Simulation summary

| formula | symmetry | case | method | result |
|---|---|---|---|---|
| rhodium (Rh) | Fm-3m | Mo solute atom at the (111) surface, Mo dopant occupying a surface Rh lattice site in the middle of the terrace, one dopant per 8.0 Å step length, non-reconstructed (332) vicinal slab, 12.3 Å terraces, close-packed B-step with a triangular microfacet | DFT (PBEsol) | atomic magnetic moment of molybdenum 0.0 μB |
| Ta2AlC | P63/mmc | Mo on Ta's site | r2SCAN meta-GGA | atomic magnetic moment of molybdenum 0 μB; Ω_rel -1.9 Å^3; minimum Mo-C distance 2.16 Å |